DFT results

crystal & space group & system & measured & method & result \\
\hline
cubic lanthanum oxide & - & (111) plane strained biaxially by +2.4% & La2O3 (C-form, Ia-3): optical gap 5.6 eV (film, onset of strong absorption, UV absorption edge) & DFT-r2SCAN & theoretical band gap 3.87 eV \\
In2SeS & R3m & - & - & PBE+D3(BJ) & electron effective mass m* 0.10 m_e \\
Al1 Ga1 In1 P3 & P3m1 & keeping the InGaAlAs$_{3}$ lattice & - & DFT-PBEsol & K$_{0}$ 45 GPa \\
PbSnO2 & P4mm & +1.5% uniaxial strain along [110], other dimensions held & - & rev-vdW-DF2 & theoretical band gap 0.84 eV \\